DFT results

Formula, Method, Remark, Result
"Fm-3m Pt(111) on P63/mmc Pm(0001), fit 2", r2SCAN+rVV10, -, work of separation 4.66 J/m²; shortest distance across 2.66 Å; contact potential 2.48 eV
NiAl(110) on AlF₃(112̄0), r2SCAN+rVV10, this method failed a lab check: a work of adhesion's change between two substrates, work of separation 0.430 J/m²; work of adhesion (at most twice the metal's surface energy) 0.435 J/m²; contact angle 141 degrees
P42/nmc HfO2(100) on F-43m ZnTe(110), r2SCAN+rVV10, -, work of separation 0.712 J/m²; shortest distance across 1.85 Å; interface dipole -1.66 eV
FeB-type TiB(210) on top of hexagonal Co(101̄0), r2SCAN+rVV10, -, work of separation 4.92 J/m²; shortest distance across 1.96 Å; contact potential -0.548 eV
P63mc CdS(10-10) on P4/nmm ThOSe(001), r2SCAN+rVV10, -, work of separation 0.428 J/m²; shortest distance across 2.95 Å; interface dipole 0.00687 eV
P4/mbm KAlF4(102) on Pnna BiNbO4(100), r2SCAN+rVV10, -, work of separation 0.609 J/m²; shortest distance across 1.91 Å; interface dipole -0.625 eV
orthorhombic CaNb₂O₄(010) on top of tetragonal PtS(110), r2SCAN+rVV10, -, work of separation 1.70 J/m²; shortest distance across 2.24 Å; interface dipole -2.64 eV
"Fm-3m Pd(110) on P-4m2 InGaP2(112) [zincblende (110)], fit 4", r2SCAN+rVV10, this method failed a lab check: work of separation, work of separation 3.12 J/m²
HfO₂(010) [Pbca] on top of cubic Y₂Ti₂O₇(100), r2SCAN+rVV10, -, work of separation 2.16 J/m²; shortest distance across 1.92 Å; interface dipole 0.375 eV
orthorhombic Ni₂Si(001) on top of trigonal SnSe₂(0001), r2SCAN+rVV10, this method failed a lab check: work of separation, work of separation 1.55 J/m²
cubic PrN(100) on top of loellingite FeAs₂(101), r2SCAN+rVV10, -, work of separation 1.37 J/m²; shortest distance across 1.82 Å; interface dipole -1.90 eV
orthorhombic SrCO₃(001) on top of cubic GaAs(110), r2SCAN+rVV10, -, work of separation 0.526 J/m²; shortest distance across 1.98 Å; interface dipole -2.05 eV
cubic TiN(100) on top of hexagonal BaAgP(101̄0), r2SCAN+rVV10, this method failed a lab check: work of separation, work of separation 0.596 J/m²
"trigonal BaMg₂P₂(0001) on top of cubic GaSb(111)B, coincidence cell 2", r2SCAN+rVV10, -, work of separation 1.17 J/m²; shortest distance across 2.41 Å; interface dipole -1.52 eV
hexagonal BN(0001) on top of rhombohedral RbLuS₂(0001), r2SCAN+rVV10, -, work of separation 0.185 J/m²; shortest distance across 3.37 Å; interface dipole 0.201 eV
tetragonal Pt₃Ge(112) on top of NaCl-type InTe(110), r2SCAN+rVV10, -, work of separation 2.01 J/m²; shortest distance across 2.61 Å; contact potential 0.738 eV
face-centered cubic Pt(111) on top of α-B₆O(0001), r2SCAN+rVV10, this method failed a lab check: work of separation, work of separation 4.71 J/m²
"orthorhombic RuP₂(001) on top of hexagonal WSe₂(0001), coincidence cell 2", r2SCAN+rVV10, -, work of separation 0.640 J/m²; shortest distance across 2.59 Å; interface dipole 0.478 eV
"cubic HfB₁₂(110) on top of cubic Ti₂C(110), coincidence cell 2", r2SCAN+rVV10, -, work of separation 5.14 J/m²; shortest distance across 2.06 Å; contact potential 1.57 eV
"Fm-3m Al(110) on Pm-3m NiAl(110), fit 2", r2SCAN+rVV10, -, work of separation 2.38 J/m²; shortest distance across 2.46 Å; contact potential -0.612 eV
tetragonal CdSiAs₂(101) on top of cubic InP(110), r2SCAN+rVV10, -, work of separation 0.769 J/m²; shortest distance across 2.41 Å; interface dipole -0.0151 eV
cubic TiW(111) [bcc (111)] on top of hexagonal Nb₅N₆(0001), r2SCAN+rVV10, -, work of separation 4.81 J/m²; shortest distance across 2.03 Å; contact potential -0.170 eV
"face-centered cubic Rh(111) on top of B1 NaI(110), coincidence cell 4", r2SCAN+rVV10, this method failed a lab check: work of separation, work of separation 0.780 J/m²
"body-centered cubic Na(111) on top of orthorhombic Y₃Ge₄(001), coincidence cell 2", r2SCAN+rVV10, -, work of separation 0.983 J/m²; shortest distance across 2.91 Å; contact potential -1.70 eV